When rhombohedral Ba₂SSe (R3̄m, no. 166) (-2.4% [0001] uniaxial strain, lateral dimensions fixed) is calculated with DFT-HSE06, the theoretical smallest direct gap is 3.106 eV, the energy relative to the unstrained cell is 4.325 meV/atom and the uniaxial stress, positive in tension is -1.593 GPa.
When SnSi2 (P3m1) (+1.2% biaxial strain in the (0001) plane) is calculated with DFT-r2SCAN, the energy relative to the unstrained cell is 3.563 meV/atom and the mean in-plane stress, positive in tension is 1.895 GPa.
When rhombohedral Li₃Ag₃Sb₂O₈ (R3, no. 146) is calculated with AM05, the volume is 13.4 Å³ per atom.
We ran PBEsol+DMFT on tetragonal MnAu₂ (I4/mmm, no. 139) and found that its largest lasting moment of a d shell in the paramagnet is 3.901 μB and its largest instantaneous moment of a d shell is 3.987 μB.